{"formula": "ZrW2MoSe3S5", "sg": "Pm", "case": "-0.5% uniaxial strain along [100]", "xc": "HSE06+D3(BJ)", "remark": "doubtful: the average over energy may be far from the value at the Fermi level itself, and can even change the other way", "electronic DOS in a window of about ±0.4 eV centered on the Fermi energy [states/eV per atom]": 0.156}
{"formula": "Bi4MgPd3Sr2", "sg": "P-4m2", "xc": "PBEsol", "formation energy per atom [eV per atom]": -0.59}
{"formula": "Mn3Si", "sg": "P63/mmc", "case": "FM configuration", "xc": "HSE06", "net spin moment [μ_B/atom]": 2.38}
{"formula": "tetragonal MnKF3", "sg": "I4/mcm", "case": "+1.5% strain applied along the [001] axis", "xc": "PBEsol", "remark": "not the ground state", "net spin moment [μ_B/atom]": 1.00}